Magnesium substituting for boron in hexagonal BN (at the measured lattice, charge +1, spin 1, about C3v symmetry, nucleus: B with 3 N at 1.44 Å, 3.75 Å from the atom with the most spin, mean of 6 alike) was studied in r²SCAN on HSE06 geometries, where its ¹¹B quadrupolar coupling constant CQ equals 3.75 MHz and its ∫(ρ↑ − ρ↓) dV over the atom's Voronoi cell equals 0.004 electrons. Within r²SCAN ΔSCF, an In atom (neighbours O at 2.05, 2.12, 2.14, 2.27 and 2.45 Å; H at 1.87 Å; nearest metal Zn at 3.25 Å; 1.87 Å from the defect) at an O vacancy holding two H (charge +2; as one H on metal and a hydroxyl; the missing O was bonded to 4 In; nearest metals In at 1.9 Å, In at 2.0 Å, In at 2.4 Å, In at 2.6 Å and In at 3.3 Å) in amorphous In-Zn oxide (In:Zn = 2:1) (remark: not checked against measurements; a learned potential made the glass; includes a lasting rearrangement of the glass; without the cell's charged background, about 0.2 eV higher per unit of positive charge) is found to have an In 3d chemical shift in binding energy, referenced to the average of all In sites in the defect-free film of -0.33 eV. thermal ALD of nickel on Ni(111) from Ni(1-dimethylamino-2-propoxide)2 with O2 then CH3OH as co-reactants (doses: 10 Pa for 2 s then 100 Pa for 10 s then 100 Pa for 10 s, with 5 s purges, dmap: 1-dimethylamino-2-propoxide) was studied in a mean-field microkinetic model on r²SCAN+rVV10//rev-vdW-DF2 (worse than guessing on published processes) (remark: this model missed its lab check; the model has no sink for the precursor's carbon, so any that stays limits growth; saturation is unsure, as dense layers rebuild the surface; self-limited growth), where its net Ni atom uptake per ALD cycle at 200 °C equals 0.68 atoms/nm², its net Ni atom uptake per ALD cycle at 300 °C equals 2.8 atoms/nm² and its net Ni atom uptake per ALD cycle at 400 °C equals 0.32 atoms/nm². Within ωB97M-V/SMD//B3LYP-D4, the combined attack of HF and H3O⁺ on a Ga(OH)F(H2O)-OGa(OH)2(H2O) cluster representing Ga2O3 with Ga–O bond rupture in aqueous medium (3 extra explicit H2O, [preassociated etchant] = 1 M, via initial coordination of the entering group to the metal) (remark: this method missed its lab check; the metal has fewer neighbors than in many solids, so may react far more easily than its film; the metal may hold too few waters; ωB97M-V's barriers on metals are below measured ones; forms with a further bridge, which can be much lower, were left out) is found to have an activation free energy at 25 °C (largest rise from the reactants or any earlier minimum) of 37.3 kJ/mol and a log₁₀(k_TST/s⁻¹) per bond (25 °C, [preassociated etchant] = 1 M) of 6.3. Within DFT (r2SCAN), an additional B atom in a-TiSi (averaged over cells, excluding ZPE) (remark: not checked against measurements; the chain of hops may not join up in DFT; for H in metallic glasses such barriers are mostly above the measured ones; a learned potential made the glass) is found to have a permeation activation energy per atom, from α-rhombohedral B of 1.40 eV and a diffusion activation energy ED of 2.14 eV. the reactant complex of the gas-phase ligand exchange Rh(EtCp)(cod) + Al(CH3)3 → Rh(CH3)(cod) + Al(EtCp)(CH3)2 (singlet; cod: 1,5-cyclooctadiene) was studied in ωB97X-D3(BJ), where its Al–C distance (bond formed in the reaction) equals 2.48 Å and its MBO of the Al–C bond that forms in the reaction equals 0.27. the reaction of HF with Hf(OH)3–OHf(OH)3 (model compound for HfO2) that cleaves the Hf–O linkage in aqueous solution (2 additional explicit water molecules, 1 M etchant, alternative to the lowest pathway found, incoming group binds to the metal first) was studied in r²SCAN-D4/SMD//B3LYP-D4 (remark: this method missed its lab check; the metal has fewer neighbors than in many solids, so may react far more easily than its film; the metal may hold too few waters; ωB97M-V's barriers on metals are below measured ones; forms with a further bridge, which can be much lower, were left out), where its activation free energy at 25 °C (largest rise from the reactants or any earlier minimum) equals 47.0 kJ/mol. Within hybrid DFT (HSE06), P on Si's site in ZrSiO4 (I41/amd) (charge -2, spin 1/2, about C1 symmetry, nucleus: O with 1 P at 1.83 Å and 2 Zr at 2.04 to 2.09 Å, 1.83 Å from the atom with the most spin) (remark: this charge is never the stable one) is found to have a ¹⁷O principal hyperfine coupling constant (smallest in magnitude) of -106 MHz, a ¹⁷O A-tensor eigenvalue of intermediate magnitude of -106 MHz, a ¹⁷O A-tensor eigenvalue of largest magnitude of -158 MHz and a core correction A1c to the ¹⁷O Fermi-contact hyperfine coupling of 12.5 MHz. a regular Si-O bond near the Al2O3/4H-SiC(0001) interface (0.0 Å into the amorphous Al2O3 from interface 1, the Si face, (0001), of 4H-SiC against Al2O3, total charge 0, reaction: Si-O + H2 → Si-H + H-O) was studied in HISS (remark: one path at one site in one model; not checked against measurements), where its forward energy barrier equals 2.49 eV, its reverse activation energy equals 1.35 eV and its reaction energy, ΔE equals 1.14 eV. A C atom (bonded to 2 O and C) of intact adsorbed acetic acid on bare zinc-blende ZnS(110) (adsorbate coverage of 0.82 per nm²) was studied in r²SCAN ΔSCF on r²SCAN+rVV10 geometries (remark: its lab check passed, but had no case like this; less sure, as electrons probably drifted into a level that the hole pulls down), where its C 1s core-level binding energy (CLBE, from the surface's pre-adsorption vacuum level, aligned to one measured peak) equals 294.39 eV. an O vacancy with 2 H atoms added near the interface between orthorhombic Hf0.5Zr0.5O2(100) and amorphous SiO2 (5.7 Å deep in a-SiO2, measured from interface 1) was studied in HISS (remark: one site in one model; shallow levels aren't counted; the passivant doesn't stay bonded at the defect; includes a wider rearrangement of the stack), where its stable charge state with the Fermi level at the VBM of orthorhombic Hf0.5Zr0.5O2 equals 4 e and its thermodynamically stable charge state at EF = E_CBM of orthorhombic Hf0.5Zr0.5O2 equals 0.00 e. Within DFT (r2SCAN), the complex formed by fluorine substituting for oxygen and scandium substituting for hafnium in HfZrO4 (Pc, #7) (polar orthorhombic, layer-by-layer Hf/Zr ordering on (001), defect charge 0, O site (nearest neighbors: 2 Hf at 2.04–2.13 Å, 1 Zr at 2.17 Å)) is found to have a Q_O (Bader, single atom at r = 2.2 Å from the defect centre) of -1.32 e, a Q_O (Bader, single atom at r = 2.3 Å from the defect centre) of -1.34 e, a Q_O (Bader, single atom at r = 2.4 Å from the defect centre) of -1.31 e, a Q_O (Bader, single atom at r = 2.6 Å from the defect centre) of -1.33 e, a Q_O (Bader, single atom at r = 2.8 Å from the defect centre) of -1.34 e and a Q_O (Bader, single atom at r = 2.9 Å from the defect centre) of -1.32 e. A C atom (bonded to 3 H and Si; one of 3 alike) of intact adsorbed SiMe3Cl on clean 4H-SiC(11-20) surface (adsorbate coverage of 0.93 per nm²) was studied in r²SCAN on r²SCAN+rVV10 geometries (remark: at best metastable, as a reacted form is lower), where its C Bader charge (ground state) equals -0.71 e, its Bader charge on C in the core-hole state, including the charge of the hole equals -1.42 e, its screening electrons gained by the adsorbate with the core hole (Bader count, which overstates charge transfer) equals 0.11 and its max–min spread in initial-state C 1s chemical shifts among like atoms equals 0.30 eV. Within detailed balance with unit sticking on RPBE//rev-vdW-DF2, Al(CH3)F2 adsorbed on Al-terminated NiAl(100) (remark: the same calculation in rev-vdW-DF2 missed its lab check on binding energies) is found to have a log10 k_des(200 °C) in s⁻¹ of -1.7, a log10 k_des(300 °C) in s⁻¹ of 1.5 and a log10 k_des(400 °C) in s⁻¹ of 3.8. Within RPBE//rev-vdW-DF2, Al(CH3)2Cl* decomposition to Al(CH3)2* + Cl* over Al/Ir-terminated IrAl(110) with 15.6 atoms/nm² of predeposited iridium (in-plane cell area 1.02 nm²) (remark: the barrier may be far too high, as the path may not begin at the reactant's lowest pose; the clean surface's value is doubtful) is found to have a transition-state destabilisation relative to the clean surface, both energies referenced to the gas (positive = less stable) of -0.46 eV. Al_Ta at the 1/2⟨111⟩ edge dislocation in Ta (Im-3m, #229) (Burgers vector b = 1/2⟨111⟩, ξ = ⟨112⟩, glide on (110), linear defect density of 1 per 8.0 Å) was studied in DFT-PBEsol, where its dNN(Al) at the dislocation core equals 2.59 Å, its Löwdin charge on Al at the dislocation core equals -0.55 e, its distance of the lowest-energy site from the dislocation core centre equals 0.8 Å and its excess Voronoi volume of the lowest-energy site, evaluated in the undecorated dislocation core equals -2.7 %.